First-principles data

rammelsbergite (nickel diarsenide) in Pnnm by DFT (r2SCAN) → magnetic moment per atom 0.00 μ_B/atom
Zr25Ge6N8Te4 in C2/m by DFT (r2SCAN) (remark: the magnetic order is undecided) → magnetic moment per atom 0.00 μ_B/atom
fluorite-type In2Au by DFT (PBEsol) → magnetic moment per atom 0.00 μ_B/atom
strontium indium oxide (SrIn2O4) in Pnma by r²SCANh → magnetic moment per atom 0.00 μ_B/atom